DFT results

Fe_5/ML-MoTe$_2$ (ML = monolayer), lowest form found, unreacted with the surface
functional: PBEsol
remark: the same calculation in r2SCAN+rVV10 missed its lab check
formation energy per metal atom (reference: bulk metal): 2.18 eV
per-atom atomisation energy of the adsorbed cluster into gas-phase atoms, leaving the clean slab: 3.47 eV

Mg_4 cluster on the bare buckled-dimer Si(100) surface in its p(2×2) cell, lowest form found, unreacted with the surface
functional: r2SCAN+rVV10
remark: this method missed its lab check
formation energy per metal atom (reference: bulk metal): -0.35 eV
per-atom atomisation energy of the adsorbed cluster into gas-phase atoms, leaving the clean slab: 2.17 eV
ΔE of fission into supported clusters of size 2 and 2: 0.04 eV

Pd_2 adsorbed on the (2×1) O/Mo(110) surface with 0.50 ML O in triply coordinated sites, lowest form found, including any reaction with the surface
functional: r2SCAN+rVV10
remark: this method missed its lab check; may include a change of the surface itself; it reacts with the surface, and a lower structure may well be missing; this method wrongly makes the bulk metal magnetic
formation energy per metal atom (reference: bulk metal): 0.28 eV

Re_2 cluster on a 1T-SnS$_2$ monolayer, lowest form found, including any reaction with the surface
functional: PBEsol
remark: the same calculation in r2SCAN+rVV10 missed its lab check; it reacts with the surface, and a lower structure may well be missing
formation energy per metal atom (reference: bulk metal): 1.91 eV
per-atom atomisation energy of the adsorbed cluster into gas-phase atoms, leaving the clean slab: 6.87 eV

Pd_5 cluster on a 1T-PtSe$_2$ monolayer, lowest form found, unreacted with the surface
functional: r2SCAN+rVV10
remark: this method missed its lab check; rests on an intact structure that is metastable against reacting with the surface; this method wrongly makes the bulk metal magnetic
formation energy per metal atom (reference: bulk metal): 1.37 eV

a 3-atom Pd cluster on Ag(111), lowest form found, unreacted with the surface
functional: r2SCAN+rVV10
remark: this method missed its lab check; this method wrongly makes the bulk metal magnetic
formation energy per metal atom (reference: bulk metal): 0.99 eV

Ti_2 cluster on the bare buckled-dimer Ge(100) surface in its p(2×2) cell, lowest form found, including any reaction with the surface
functional: PBEsol
remark: the same calculation in r2SCAN+rVV10 missed its lab check; it reacts with the surface, and a lower structure may well be missing
formation energy per metal atom (reference: bulk metal): 0.05 eV
per-atom atomisation energy of the adsorbed cluster into gas-phase atoms, leaving the clean slab: 5.77 eV

4-atom Al nanocluster on the (101) face of α-cristobalite SiO$_2$ carrying 2.4 Me3SiO groups/nm² and 2.4 OH groups/nm², lowest form found, unreacted with the surface
functional: PBEsol
remark: the same calculation in r2SCAN+rVV10 missed its lab check; may include a change of the surface itself; an atom lies within the surface; rests on an intact structure that is metastable against reacting with the surface
formation energy per metal atom (reference: bulk metal): 1.91 eV
per-atom atomisation energy of the adsorbed cluster into gas-phase atoms, leaving the clean slab: 1.90 eV
ΔE of fission into supported clusters of size 2 and 2: 3.00 eV

Pd_6 cluster on the clean distorted cubic TaN(100) surface, lowest form found, unreacted with the surface
functional: r2SCAN+rVV10
remark: this method missed its lab check; rests on an intact structure that is metastable against reacting with the surface; the slab's magnetism may be an artefact; this method wrongly makes the bulk metal magnetic; a cluster changed between flat and heaped in this method; a soft, vacancy-free slab, unlike the real crystal
formation energy per metal atom (reference: bulk metal): 0.43 eV

Mg_5/β-Si$_3$N$_4$(0001) (bare surface), lowest form found, unreacted with the surface
functional: PBEsol
remark: the same calculation in r2SCAN+rVV10 missed its lab check; the surface is metastable, as it has a lower form; the flat form isn't level
formation energy per metal atom (reference: bulk metal): -1.33 eV
per-atom atomisation energy of the adsorbed cluster into gas-phase atoms, leaving the clean slab: 3.04 eV
ΔE of fission into supported clusters of size 3 and 2: -0.60 eV

a 3-atom Pd cluster on bare rutile TiO2(110), lowest form found, unreacted with the surface
functional: r2SCAN+rVV10
remark: this method missed its lab check; this method wrongly makes the bulk metal magnetic; depends on the slab's thickness
formation energy per metal atom (reference: bulk metal): 1.77 eV

Zn_4 on clean TiN(100), lowest form found, unreacted with the surface
functional: RPBE
remark: the same calculation in r2SCAN+rVV10 missed its lab check; the program warned about an electronic state
formation energy per metal atom (reference: bulk metal): 0.59 eV
per-atom atomisation energy of the adsorbed cluster into gas-phase atoms, leaving the clean slab: 0.15 eV
ΔE of fission into supported clusters of size 2 and 2: 0.40 eV

6-atom iridium nucleus on the clean monoclinic WO$_3$(001) surface, lowest form found, unreacted with the surface
functional: PBEsol
remark: the same calculation in r2SCAN+rVV10 missed its lab check
formation energy per metal atom (reference: bulk metal): 2.33 eV
per-atom atomisation energy of the adsorbed cluster into gas-phase atoms, leaving the clean slab: 6.04 eV
ΔE of fission into supported clusters of size 4 and 2: 2.86 eV
ΔE of fission into supported clusters of size 3 and 3: 3.95 eV